Computed values

Within PET-OMAD-S (machine-learned potential), ordered HgS0.6Se0.4 (Cm) (+2.4% [010] uniaxial strain) is found to have a volume of 26.8 Å³/atom.
Within DFT (PBEsol), Mn2CoGe (F-43m) (remark: doubtful) is found to have a volume of 11.4 Å³/atom.
Within r2SCAN meta-GGA, Sr2LaTaO6 (C2/m) (under biaxial strain of -3% in the (001) plane) is found to have a volume of 14.8 Å³/atom.
CaCu2O3 (Pmmn) (under biaxial strain of -0.5% in the (001) plane) was studied in r2SCAN+D3(BJ)-ATM, where its volume equals 11.9 Å³/atom.